MACE-MPA-0 (machine-learned potential) run on VCr2CdO6 (R3, #146), uniaxial strain ∥ [11-20]: +3% finished: E_strained − E_unstrained = 5.740 meV/atom, uniaxial stress (+ tensile, − compressive) = 5.617 GPa
DFT (LDA) run on Ag2RuFeO8 (I-4, #82) finished: D(E) averaged from about 0.4 eV below to about 0.4 eV above E_F = 0.360 states/eV per atom, spin polarisation near the Fermi level = 24.43 %, maximum local spin moment = 0.782 μ_B